Simulation summary

With r²SCAN, we obtain for orthorhombic LaNiIrAl5 intermetallic (Imm2, orthorhombic) an average Bader volume of La of 22.6 Å³, an average Bader volume of Ni of 28.9 Å³, an average Bader volume of Ir of 38.2 Å³ and an average Bader volume of Al of 10.6 Å³. With r²SCAN, we obtain for orthorhombic Sr3LaAl3TaO12 (Amm2, orthorhombic) an average Bader volume of Sr of 15.1 Å³, an average Bader volume of La of 16.9 Å³, an average Bader volume of Al of 3.2 Å³, an average Bader volume of Ta of 8.4 Å³ and an average Bader volume of O of 12.4 Å³.